Simulation summary

## ordered Ge0.75Si0.25 (No. 160), -3% biaxial strain in the (10-10) plane, other dimensions held
GFN1-xTB (tight binding) results
total energy per atom referenced to zero strain: 25.25 meV/atom
average in-plane stress (tensile positive): -6.091 GPa

## ordered Ba1.5Sr1.5MnN3 (No. 174), +4.5% biaxial strain in the (0001) plane, other dimensions held
PET-OMat-S (machine-learned potential) results
total energy per atom referenced to zero strain: 12.65 meV/atom
average in-plane stress (tensile positive): 1.660 GPa

## NiPdGeSi (Pm), +2% biaxial strain in the (100) plane, other dimensions held
MACE-MPA-0 (machine-learned potential) results
total energy per atom referenced to zero strain: 9.524 meV/atom
average in-plane stress (tensile positive): 5.027 GPa

## Sn2CuCoNb2 (No. 156), +1.5% uniaxial strain along [1-100]
PET-OMat-S (machine-learned potential) results
total energy per atom referenced to zero strain: 1.527 meV/atom
applied uniaxial stress (σ > 0 for tension): 1.846 GPa

## Ga3AsSb2 (No. 119), +4.5% biaxial strain in the (001) plane, other dimensions held
MACE-MPA-0 (machine-learned potential) results
total energy per atom referenced to zero strain: 35.16 meV/atom
average in-plane stress (tensile positive): 4.124 GPa

## Ag2PtCeMg4 (No. 166), -0.5% uniaxial strain along [11-20]
PET-OMat-S (machine-learned potential) results
total energy per atom referenced to zero strain: 0.088 meV/atom
applied uniaxial stress (σ > 0 for tension): -0.240 GPa

## AlGaIn4Sb6 (No. 8), +3% uniaxial strain along [100]
DFT (PBEsol) results
total energy per atom referenced to zero strain: 4.179 meV/atom
applied uniaxial stress (σ > 0 for tension): 1.420 GPa

## CdCl2 (R-3m), +3% shear strain between [0001] and [1-100]
PBE+D3(BJ) results
total energy per atom referenced to zero strain: 0.373 meV/atom
shear stress τ: 0.161 GPa

## ordered Mg0.6Zn0.4O (No. 12), +0.8% biaxial strain in the (001) plane
PBE+D4 results
total energy per atom referenced to zero strain: 1.274 meV/atom
average in-plane stress (tensile positive): 2.232 GPa

## MgNaAs (No. 129), -1.5% biaxial strain in the (001) plane
optB86b-vdW results
total energy per atom referenced to zero strain: 2.859 meV/atom
average in-plane stress (tensile positive): -1.236 GPa

## orthorhombic tridymite (SiO2) (No. 20), +2% uniaxial strain along [010]
DFT-LDA results
total energy per atom referenced to zero strain: 1.309 meV/atom
applied uniaxial stress (σ > 0 for tension): 1.641 GPa

## 2H-GaCuO2, +1% biaxial strain in the (0001) plane
PET-MAD-S 1.6 (machine-learned potential) results
total energy per atom referenced to zero strain: 2.002 meV/atom
average in-plane stress (tensile positive): 2.886 GPa

## ordered HgS0.5Se0.5 (No. 156), +2.4% biaxial strain in the (0001) plane
DFT (PBE) results
total energy per atom referenced to zero strain: 7.975 meV/atom
average in-plane stress (tensile positive): 1.828 GPa

## GeSiN2O (P21), +2% uniaxial strain along [010], other dimensions held
DFT (PBE) results
total energy per atom referenced to zero strain: 3.965 meV/atom
applied uniaxial stress (σ > 0 for tension): 5.231 GPa

## ordered Ge0.5Si0.5O2 (No. 173), -3% biaxial strain in the (0001) plane
rigid-ion Morse (force field) results
remark: doubtful
total energy per atom referenced to zero strain: 10.51 meV/atom
average in-plane stress (tensile positive): -1.986 GPa

## Nb2TaTiN4 (No. 156), +1.5% biaxial strain in the (0001) plane
PET-MAD-S 1.6 (machine-learned potential) results
total energy per atom referenced to zero strain: 8.877 meV/atom
average in-plane stress (tensile positive): 8.924 GPa

## delafossite AlCuO2 (No. 166), -1.6% biaxial strain in the (0001) plane
rigid-ion Morse (force field) results
total energy per atom referenced to zero strain: 6.368 meV/atom
average in-plane stress (tensile positive): -6.708 GPa

## ZnGaInO4 (No. 160), +2% uniaxial strain along [11-20]
DFT (PBEsol) results
total energy per atom referenced to zero strain: 2.029 meV/atom
applied uniaxial stress (σ > 0 for tension): 2.936 GPa

## AlRbO2 (No. 227), +3% biaxial strain in the (110) plane, other dimensions held
PET-OMAD-S (machine-learned potential) results
total energy per atom referenced to zero strain: 19.18 meV/atom
average in-plane stress (tensile positive): 5.873 GPa

## TiO2-II (No. 60), -1% uniaxial strain along [010]
Buckingham (force field) results
total energy per atom referenced to zero strain: 0.732 meV/atom
applied uniaxial stress (σ > 0 for tension): -2.349 GPa

## 3C-SiC (No. 216), +3% biaxial strain in the (001) plane
DFT (PBE) results
total energy per atom referenced to zero strain: 22.72 meV/atom
average in-plane stress (tensile positive): 11.55 GPa

## GeSSe, sheet, +2.4% uniaxial strain in its plane, at right angles to a shortest lattice vector, other dimensions held
DFT (PBE) results
total energy per atom referenced to zero strain: 4.579 meV/atom
2D uniaxial stress σ (positive in tension): 1.685 N/m

## ordered In0.4Ga0.4Al0.2N (No. 44), +1% biaxial strain in the (001) plane
GFN1-xTB (tight binding) results
total energy per atom referenced to zero strain: 1.060 meV/atom
average in-plane stress (tensile positive): 1.187 GPa

## ReSSe (No. 164), +2% biaxial strain in the (0001) plane, other dimensions held
PBE+D3(BJ) results
remark: doubtful
total energy per atom referenced to zero strain: 6.432 meV/atom

## ZnTlY3P4 (No. 215), +1.6% biaxial strain in the (001) plane, other dimensions held
WC results
total energy per atom referenced to zero strain: 4.453 meV/atom
average in-plane stress (tensile positive): 1.472 GPa

## CdZn3STe3 (Pm), -1% biaxial strain in the (001) plane
PET-OMat-S (machine-learned potential) results
total energy per atom referenced to zero strain: 1.261 meV/atom
average in-plane stress (tensile positive): -0.721 GPa

## MnBe2 (No. 194), +0.8% biaxial strain in the (0001) plane
PET-MAD-S 1.6 (machine-learned potential) results
total energy per atom referenced to zero strain: 1.267 meV/atom
average in-plane stress (tensile positive): 3.117 GPa

## InAlPAs (Pmm2), +3% biaxial strain in the (001) plane
PET-OMat-S (machine-learned potential) results
total energy per atom referenced to zero strain: 12.40 meV/atom
average in-plane stress (tensile positive): 2.604 GPa

## Pt (Fm-3m), +1.2% biaxial strain in the (111) plane
GFN1-xTB (tight binding) results
total energy per atom referenced to zero strain: -2.960 meV/atom
average in-plane stress (tensile positive): -0.878 GPa

## Au3Ag5 (Pm), -2% uniaxial strain along [100]
SevenNet-l3i5 (machine-learned potential) results
total energy per atom referenced to zero strain: 1.412 meV/atom
applied uniaxial stress (σ > 0 for tension): -1.236 GPa

## BiNaTe2 (No. 141), +4.5% shear strain between [110] and [001]
r2SCAN meta-GGA results
remark: doubtful: the cells may differ in a second way, such as a distortion that only some of them made, so their differences needn't come from the stated change
total energy per atom referenced to zero strain: -4.158 meV/atom
shear stress τ: 0.354 GPa

## Bi2LaO4Cl (No. 123), +2.25% shear strain between [110] and [001]
PET-OMat-S (machine-learned potential) results
total energy per atom referenced to zero strain: 0.145 meV/atom
shear stress τ: 0.121 GPa